Simulation summary

We ran GGA-PBEsol on monoclinic Nb2HfTaC2N2 (No. 12) and found that its density of states within about 0.4 eV of the Fermi energy is 0.337 states/eV per atom.

We ran HSE06+D3 on rhombohedral HfSnPtSe6 (No. 146) (pressurized to 4 GPa) and found that its relative volume change is -11.35 %.

We ran SOGGA on CuNiO2 (C2/m) (spins up-up-down) and found that its net magnetic moment μ is 0.1 μ_B/atom.

We ran PBEsol+SOC on Ti2WCr3 (P4/mmm) and found that its net magnetic moment μ is 0.2 μ_B/atom.

We ran TM on rhombohedral Pt3O8 (No. 148) ((0001) in-plane biaxial strain of -1%) and found that its cell volume per atom is 10 Å3/atom.

When tetragonal Cd2GeSiN4 (No. 121) ((001) in-plane biaxial strain of -1.5%) is calculated with GGA-PBEsol, the effective mass of electrons is 0.15 m0.

When orthorhombic C7H13Cl2N (No. 19) is calculated with HSE06+D3(BJ), the computed Eg^dir is 6.473 eV.

When trigonal Tl6OSe2 (No. 164) is calculated with MVS, the effective mass of electrons is 0.18 m0.

We ran HSE06+D3 on triclinic BSeS (No. 2) and found that its bulk modulus is 10 GPa.

When Sc2Ni9Ga (P4/mmm) is calculated with MACE-MPA-0 (machine-learned potential) (remark: without LO-TO splitting), the highest-frequency Γ mode without LO–TO splitting is 255 cm-1.

We ran r2SCAN meta-GGA on K2CuAgHf2Se6 (Amm2) and found that its strong-absorption edge at α = 10 × 10⁴ cm⁻¹ is 2.156 eV, its power reflection coefficient at 589 nm is 31.49 %, its real refractive index (589 nm) is 3.515, its extinction coefficient at 589 nm is 0.369, its real refractive index (193 nm) is 1.873 and its extinction coefficient at 193 nm is 1.632.

When rhombohedral Y3O2 (No. 166) is calculated with r2SCAN meta-GGA, the G_VRH is 52.77 GPa, the VRH Young's modulus is 133.8 GPa, the elastic constant C11 is 176.9 GPa, the elastic constant C12 is 64.78 GPa, the elastic constant C13 is 55.38 GPa and the elastic constant C33 is 162.2 GPa.

When orthorhombic TiVGe2 (No. 25) ((100) in-plane biaxial strain of +3%, no out-of-plane cell relaxation) is calculated with r2SCAN meta-GGA, the computed band gap is 0.0 eV.

When Mn2IrRh2PtAl2 (P-4m2) (P-4m2 order with 67% unlike pairs) is calculated with SevenNet-l3i5 (machine-learned potential), the cell volume per atom is 14 Å3/atom.

We ran r²SCAN+D3(BJ) on monoclinic P4SO6 (No. 14) (pressurized to 3 GPa) and found that its directionally averaged hole effective mass (harmonic mean) is 0.678 m0.

We ran SevenNet-0 (machine-learned potential) on tetragonal CeIrGe3 (No. 107) and found that its cell volume per atom is 20 Å3/atom.

When tetragonal PdNi2In (No. 123) is calculated with AM05, the computed band gap is 0.0 eV.

We ran GGA-PBEsol on tetragonal SiGe7 (No. 115) (ε_[001] = +3%, uniaxial) and found that its cell volume per atom is 23 Å3/atom.

When Ni2CoCuIn2 (P3m1) (-3% biaxial strain in the (0001) plane) is calculated with TM, the net magnetic moment μ is 0.2 μ_B/atom.

We ran PET-OMat-S (machine-learned potential) on rhombohedral NaRb2Ag3BiSb (No. 160) and found that its formation enthalpy is -0.2 eV per atom.

We ran SevenNet-l3i5 (machine-learned potential) on cubic Ir3Ge (No. 225) and found that its formation enthalpy is 0.2 eV per atom.

We ran r2SCAN meta-GGA on monoclinic Li4CdN2 (No. 12) ((0001) in-plane biaxial strain of -2.4%) (remark: doubtful) and found that its effective mass of electrons is 0.61 m0.

We ran GGA-PBEsol on hexagonal CePt2Zn3 (No. 191) ((0001) in-plane biaxial strain of -1%) and found that its cell volume per atom is 17 Å3/atom.

We ran PET-OMAD-S+D3(BJ) (machine-learned potential) on thoreaulite (Ta2SnO6) (ε = +2% along [010], all other strain components zero) and found that its energy relative to the unstrained structure is 3.279 meV atom⁻¹ and its uniaxial tensile stress (negative in compression) is 4.101 GPa.